A Zn atom (with a share of the trapped electrons; neighbours O at 1.94, 2.06 and 2.15 Å; nearest metal Ga at 2.44 Å; 1.74 Å from the defect) at an O vacancy (charge 0; the missing O was bonded to 1 In, 1 Ga and 2 Zn; nearest metals Zn at 1.7 Å, Ga at 1.8 Å, Zn at 2.3 Å, In at 2.4 Å and Zn at 2.9 Å) in amorphous InGaZnO4 (cooled at 3 K/ps) was studied in r²SCAN (remark: not checked against measurements; a learned potential made the glass; with the core hole its sign may differ), where its Zn 1s binding energy shift without final-state effects, relative to the Zn average in the defect-free film equals 0.96 eV and its initial-state ΔBE(Zn 1s) vs. the same atom without the defect equals 0.66 eV.